Calculated properties

- monoclinic B<sub>2</sub>NP in Cm, No. 8: PBEsol heat of formation -0.39 eV per atom